First-principles data

At the ωB97M-V/C-PCM//B3LYP-D4 level, H3PO4-assisted hydrolysis of the Si–O bond in Si(OSiH3)2(CH3)-OSiH3 (a low-k organosilicate cluster model) in aqueous solution (plus 3 explicit H2O, etchant conc. 1 M, proceeding associatively) (remark: this method missed its lab check; the change with temperature is unreliable) shows a log10 of the Eyring rate per bond in s⁻¹ (80 °C, 1 mol/L of etchant) of -6.3 and a log10 of the Eyring rate per bond in s⁻¹ (160 °C, 1 mol/L of etchant) of -4.7.
At the ωB97M-V/C-PCM//B3LYP-D4 level, the oxidative attack of H2O2 on the Si–Sn bond of the SiF3–SnH3 cluster model of SiGeSn in water (extra explicit H2O: 3, etchant: 1 mol/L, reaction type: multistep oxidation) (remark: this method missed its lab check; the change with temperature is unreliable) shows a log10 of the Eyring rate per bond in s⁻¹ (80 °C, 1 mol/L of etchant) of -0.2.
According to ωB97M-V/C-PCM//B3LYP-D4, the oxidative reaction of CH3C(O)OOH with the Si–Si linkage of the silicon model cluster SiH2(OH)–SiH(SiH3)2 in aqueous medium (extra explicit H2O: 3, etchant: 1 mol/L, reaction type: multistep oxidation) (remark: this method missed its lab check; the change with temperature is unreliable) has a log10 of the Eyring rate per bond in s⁻¹ (80 °C, 1 mol/L of etchant) of -1.8.
At the r2SCAN-D4/SMD//B3LYP-D4 level, the aqueous cleavage of the Al-O bond of Al(OH)2(H2O)-OSi(OH)3 (a cluster model of a silicate of Al) by two HF (3 additional explicit water molecules, 1 M preassociated etchant, incoming ligand binds to the metal first) (remark: this method missed its lab check; the change with temperature is unreliable; the metal has fewer neighbors than in many solids, so may react far more easily than its film; the metal may hold too few waters; ωB97M-V's barriers on metals are below measured ones; forms with a further bridge, which can be much lower, were left out) shows a log10 of the Eyring rate per bond in s⁻¹ (80 °C, 1 mol/L of preassociated etchant) of 7.3.
At the PBE0-D3(BJ)/SMD//B3LYP-D4 level, Si–Si bond rupture on H₂O attack in aqueous medium (silicon represented by the cluster SiH2(OH)–SiH2SiH3) (pure water, 3 explicit water molecules added, direct reaction, no adduct formed) (remark: this method missed its lab check; the change with temperature is unreliable) shows a log10 of the Eyring rate per bond in s⁻¹ (80 °C, in pure water) of -2.0 and a log10 of the Eyring rate per bond in s⁻¹ (160 °C, in pure water) of -0.7.
At the PBE0-D3(BJ)/SMD//B3LYP-D4 level, the aqueous reaction of water with the SiO2 model cluster Si(OH)F2-OSi(OH)3 that breaks the Si–O bond (extra explicit H2O: 3, medium: pure water, mechanism: associative) (remark: this method missed its lab check; the change with temperature is unreliable) shows a log10 of the Eyring rate per bond in s⁻¹ (80 °C, in pure water) of 5.3 and a log10 of the Eyring rate per bond in s⁻¹ (160 °C, in pure water) of 5.2.
At the ωB97M-V/C-PCM//B3LYP-D4 level, Si–O bond scission in SiF3-OSi(OH)2F, a molecular model of SiO2, via acidic hydrolysis with H3O⁺ in water (plus 3 explicit H2O, etchant conc. 1 M, proceeding associatively) (remark: this method missed its lab check; the change with temperature is unreliable; probably too high, as the hydronium must stay beside the bond) shows a log10 of the Eyring rate per bond in s⁻¹ (80 °C, 1 mol/L of etchant) of -2.2 and a log10 of the Eyring rate per bond in s⁻¹ (160 °C, 1 mol/L of etchant) of -1.6.
At the ωB97M-V/C-PCM//B3LYP-D4 level, the aqueous cleavage of the Nb-O bond of NbO(OH)2-ONbO(OH)2 (a cluster model of Nb2O5) by acid hydrolysis with H3O⁺ (3 further explicit waters, etchant at 1 mol/L, hydrolysis) (remark: this method missed its lab check; the change with temperature is unreliable; rough, as its top isn't a saddle; the metal has fewer neighbors than in many solids, so may react far more easily than its film; the metal may hold too few waters; ωB97M-V's barriers on metals are below measured ones; forms with a further bridge, which can be much lower, were left out) shows a log10 of the Eyring rate per bond in s⁻¹ (80 °C, 1 mol/L of etchant) of 1.8 and a log10 of the Eyring rate per bond in s⁻¹ (160 °C, 1 mol/L of etchant) of 3.3.
At the ωB97M-V/C-PCM//B3LYP-D4 level, the Si(NH2)3-N(SiH3)2 + NH3 reaction in water (Si–N bond breaking, silicon nitride cluster model) (plus 3 explicit H2O, etchant conc. 1 M, proceeding associatively) (remark: this method missed its lab check; the change with temperature is unreliable; ωB97M-V's Si-N barriers are far below those from measured etch rates) shows a log10 of the Eyring rate per bond in s⁻¹ (80 °C, 1 mol/L of etchant) of -8.4.
At the ωB97M-V/C-PCM//B3LYP-D4 level, the aqueous cleavage of the Si-O bond of Si(OH)3-OTi(OH)3 (a cluster model of a silicate of Ti) by water (helped by H3PO4) (3 further explicit waters, etchant at 1 mol/L, associative path) (remark: this method missed its lab check; the change with temperature is unreliable; the metal has fewer neighbors than in many solids, so may react far more easily than its film; the metal may hold too few waters; forms with a further bridge, which can be much lower, were left out) shows a log10 of the Eyring rate per bond in s⁻¹ (80 °C, 1 mol/L of etchant) of -4.2 and a log10 of the Eyring rate per bond in s⁻¹ (160 °C, 1 mol/L of etchant) of -3.4.
According to r2SCAN-D4/SMD//B3LYP-D4, the aqueous cleavage of the Si-O bond of Si(CH3)3-OSiH3 (a cluster model of a low-k organosilicate) by NH2OH (by its O) (3 further explicit waters, etchant at 1 mol/L, associative path) (remark: this method missed its lab check; the change with temperature is unreliable) has a log10 of the Eyring rate per bond in s⁻¹ (80 °C, 1 mol/L of etchant) of -4.5.
According to r2SCAN-D4/SMD//B3LYP-D4, the cleavage of the Si–H bond in the Si(OSiH3)2(SiH3)–H cluster model of native silicon oxide by HF2⁻ in aqueous solution (plus 3 explicit H2O, etchant conc. 1 M, proceeding associatively) (remark: this method missed its lab check; the change with temperature is unreliable; a lower path may exist) has a log10 of the Eyring rate per bond in s⁻¹ (80 °C, 1 mol/L of etchant) of -3.4.
According to ωB97M-V/C-PCM//B3LYP-D4, the Si–N bond-breaking reaction between H3PO4 and Si(NH2)2-NH in the Si3N4 model ring Si(NH2)2NH(SiH2NH)2 under aqueous conditions (plus 3 explicit H2O, etchant conc. 1 M, proceeding associatively) (remark: this method missed its lab check; the change with temperature is unreliable; ωB97M-V's Si-N barriers are far below those from measured etch rates) has a log10 of the Eyring rate per bond in s⁻¹ (80 °C, 1 mol/L of etchant) of 9.3 and a log10 of the Eyring rate per bond in s⁻¹ (160 °C, 1 mol/L of etchant) of 8.0.
At the ωB97M-V/C-PCM//B3LYP-D4 level, the aqueous cleavage of the Ga-O bond of [Ga(OH)3-OSi(OH)3]⁻ (a cluster model of a silicate of Ga) by acid hydrolysis with H3O⁺ (3 further explicit waters, etchant at 1 mol/L, hydrolysis) (remark: this method missed its lab check; the change with temperature is unreliable; the metal has fewer neighbors than in many solids, so may react far more easily than its film; the metal may hold too few waters; ωB97M-V's barriers on metals are below measured ones; forms with a further bridge, which can be much lower, were left out) shows a log10 of the Eyring rate per bond in s⁻¹ (80 °C, 1 mol/L of etchant) of 8.3 and a log10 of the Eyring rate per bond in s⁻¹ (160 °C, 1 mol/L of etchant) of 9.2.
According to DLPNO-CCSD(T)/CBS//B3LYP-D4 plus ωB97M-V/SMD solvation, Si-N cleavage in SiH3-NHSiH3 (cluster model of H-rich nitride or polysilazane, etchant: OH⁻, solvent: water) (plus 3 explicit H2O, etchant conc. 1 M, proceeding associatively) (remark: this method missed its lab check; the change with temperature is unreliable; ωB97M-V's Si-N barriers are far below those from measured etch rates) has a log10 of the Eyring rate per bond in s⁻¹ (80 °C, 1 mol/L of etchant) of 4.2.
According to ωB97M-V/C-PCM//B3LYP-D4, the aqueous cleavage of the Si-As bond of Si(OH)3-AsH2 (a cluster model of arsenic-doped silicon) by water (extra explicit H2O: 3, medium: pure water, mechanism: associative) (remark: this method missed its lab check; the change with temperature is unreliable) has a log10 of the Eyring rate per bond in s⁻¹ (80 °C, in pure water) of 1.0 and a log10 of the Eyring rate per bond in s⁻¹ (160 °C, in pure water) of 1.9.
At the r2SCAN-D4/SMD//B3LYP-D4 level, the aqueous cleavage of the Ge-Ge bond of GeH(SiH3)2-GeH3 (a cluster model of SiGe) by HF2⁻ (3 further explicit waters, etchant at 1 mol/L, direct path with no adduct) (remark: this method missed its lab check; the change with temperature is unreliable; ωB97M-V's barriers for Ge and SiGe are far above those from measured etch rates) shows a log10 of the Eyring rate per bond in s⁻¹ (80 °C, 1 mol/L of etchant) of -13.3.
At the LC-ωPBE-D3(BJ)/SMD//B3LYP-D4 level, Si-O bond breaking by H3PO4(aq) in SiO2 modeled as a Si(OH)F2-OSiH3 cluster (plus 3 explicit H2O, etchant conc. 1 M, proceeding associatively) (remark: this method missed its lab check; the change with temperature is unreliable) shows a log10 of the Eyring rate per bond in s⁻¹ (80 °C, 1 mol/L of etchant) of 3.7 and a log10 of the Eyring rate per bond in s⁻¹ (160 °C, 1 mol/L of etchant) of 3.5.
At the LC-ωPBE-D3(BJ)/SMD//B3LYP-D4 level, Zr–O bond cleavage by F⁻ in the zirconium silicate cluster model Zr(OH)3-OSi(OH)3 in aqueous solution (3 extra explicit H2O, [etchant] = 1 M, incoming ligand coordinates to the metal first) (remark: this method missed its lab check; the change with temperature is unreliable; the metal has fewer neighbors than in many solids, so may react far more easily than its film; the metal may hold too few waters; ωB97M-V's barriers on metals are below measured ones; forms with a further bridge, which can be much lower, were left out) shows a log10 of the Eyring rate per bond in s⁻¹ (80 °C, 1 mol/L of etchant) of 5.5.
According to ωB97M-V/C-PCM//B3LYP-D4, Si-Sn bond oxidation in an aqueous medium with HO2⁻ as the oxidant (SiGeSn represented by a Si(OH)3-SnH3 cluster) (extra explicit H2O: 3, etchant: 1 mol/L, reaction type: multistep oxidation) (remark: this method missed its lab check; the change with temperature is unreliable) has a log10 of the Eyring rate per bond in s⁻¹ (80 °C, 1 mol/L of etchant) of 7.3.
At the r2SCAN-D4/SMD//B3LYP-D4 level, aqueous-phase H2O2 oxidation of the Ge-H bond in the Ge(GeH3)(OH)2-H cluster model of Ge (microsolvated by 3 additional waters, 1 mol/L etchant, concerted oxidation) (remark: this method missed its lab check; the change with temperature is unreliable; B3LYP-D4 and ωB97M-V disagree, so the saddle may be misplaced; ωB97M-V's barriers for Ge and SiGe are far above those from measured etch rates) shows a log10 of the Eyring rate per bond in s⁻¹ (80 °C, 1 mol/L of etchant) of -0.9.
At the PBE0-D3(BJ)/SMD//B3LYP-D4 level, oxidation by aqueous HO2⁻ of the Si–H bond in silicon modeled as a Si(SiH3)3–H cluster (extra explicit H2O: 3, etchant: 1 mol/L, reaction type: multistep oxidation) (remark: this method missed its lab check; the change with temperature is unreliable) shows a log10 of the Eyring rate per bond in s⁻¹ (80 °C, 1 mol/L of etchant) of 0.2.
According to ωB97M-V/C-PCM//B3LYP-D4, F⁻-induced Si–H bond scission in the SiGe model cluster Si(GeH3)2(SiH3)–H in water (plus 3 explicit H2O, etchant conc. 1 M, proceeding associatively) (remark: this method missed its lab check; the change with temperature is unreliable) has a log10 of the Eyring rate per bond in s⁻¹ (80 °C, 1 mol/L of etchant) of -7.7.
According to r2SCAN-D4/SMD//B3LYP-D4, the aqueous cleavage of the Hf-N bond of Hf(NH2)3-NHHf(NH2)3 (a cluster model of a nitrogen-rich nitride of Hf) by HF with H3O⁺ (3 additional explicit water molecules, 1 M preassociated etchant, incoming ligand binds to the metal first) (remark: this method missed its lab check; the change with temperature is unreliable; the metal has fewer neighbors than in many solids, so may react far more easily than its film; the metal may hold too few waters; ωB97M-V's barriers on metals are below measured ones; forms with a further bridge, which can be much lower, were left out) has a log10 of the Eyring rate per bond in s⁻¹ (80 °C, 1 mol/L of preassociated etchant) of 7.3.
At the PBE0-D3(BJ)/SMD//B3LYP-D4 level, the aqueous cleavage of the Si-O bond of SiF3-OSiH3 (a cluster model of SiO2) by water (helped by H2SO4) (3 further explicit waters, etchant at 1 mol/L, its parts already together, associative path) (remark: this method missed its lab check; the change with temperature is unreliable) shows a log10 of the Eyring rate per bond in s⁻¹ (80 °C, 1 mol/L of preassociated etchant) of 3.9 and a log10 of the Eyring rate per bond in s⁻¹ (160 °C, 1 mol/L of preassociated etchant) of 3.8.
At the r2SCAN-D4/SMD//B3LYP-D4 level, the aqueous cleavage of the Si-O bond of Si(OH)2-O in the ring Si(OH)2O(Si(OH)2O)2 (a cluster model of strained SiO2) by water (extra explicit H2O: 3, medium: pure water, mechanism: associative) (remark: this method missed its lab check; the change with temperature is unreliable) shows a log10 of the Eyring rate per bond in s⁻¹ (80 °C, in pure water) of 1.0 and a log10 of the Eyring rate per bond in s⁻¹ (160 °C, in pure water) of 1.3.
At the LC-ωPBE-D3(BJ)/SMD//B3LYP-D4 level, the aqueous oxidation of the Ge-Si bond of Ge(OH)2F-SiH3 (a cluster model of SiGe) by peracetic acid (3 further explicit waters, etchant at 1 mol/L, multistep oxidation) (remark: this method missed its lab check; the change with temperature is unreliable; a lower path may exist; ωB97M-V's barriers for Ge and SiGe are far above those from measured etch rates) shows a log10 of the Eyring rate per bond in s⁻¹ (80 °C, 1 mol/L of etchant) of -0.4.
At the ωB97M-V/C-PCM//B3LYP-D4 level, the aqueous cleavage of the Si-N bond of Si(SiH3)2(NH2)-NHSiH3 (a cluster model of silicon-rich nitride) by acid hydrolysis with H3O⁺ (3 further explicit waters, etchant at 1 mol/L, associative path) (remark: this method missed its lab check; the change with temperature is unreliable; ωB97M-V's Si-N barriers are far below those from measured etch rates) shows a log10 of the Eyring rate per bond in s⁻¹ (80 °C, 1 mol/L of etchant) of 6.8 and a log10 of the Eyring rate per bond in s⁻¹ (160 °C, 1 mol/L of etchant) of 6.5.
At the LC-ωPBE-D3(BJ)/SMD//B3LYP-D4 level, Si-H bond oxidation by H2O2 in aqueous solution (Si cluster model Si(SiH3)(OH)2-H) (extra explicit H2O: 3, etchant: 1 mol/L, reaction type: multistep oxidation) (remark: this method missed its lab check; the change with temperature is unreliable) shows a log10 of the Eyring rate per bond in s⁻¹ (80 °C, 1 mol/L of etchant) of -9.7.
According to r2SCAN-D4/SMD//B3LYP-D4, Si(OSiH3)(SiH3)2-H + HF(aq) (Si–H cleavage, Si native oxide cluster model) (plus 3 explicit H2O, etchant conc. 1 M, proceeding associatively) (remark: this method missed its lab check; the change with temperature is unreliable) has a log10 of the Eyring rate per bond in s⁻¹ (80 °C, 1 mol/L of etchant) of 2.9.
According to LC-ωPBE-D3(BJ)/SMD//B3LYP-D4, Si–Si bond cleavage in the silicon cluster model Si(SiH3)(OH)2-SiH3 by aqueous HO2⁻ with the O–O bond left intact (plus 3 explicit H2O, etchant conc. 1 M, proceeding associatively) (remark: this method missed its lab check; the change with temperature is unreliable) has a log10 of the Eyring rate per bond in s⁻¹ (80 °C, 1 mol/L of etchant) of 5.9.
According to r2SCAN-D4/SMD//B3LYP-D4, the breaking of the Si-N bond of the SiN_x model cluster SiF3-N(SiH3)2 by the HF/H3O⁺ pair in water (associative mechanism, 3 additional explicit waters, preformed etchant complex at 1 mol/L) (remark: this method missed its lab check; the change with temperature is unreliable; ωB97M-V's Si-N barriers are far below those from measured etch rates) has a log10 of the Eyring rate per bond in s⁻¹ (80 °C, 1 mol/L of preassociated etchant) of 4.3.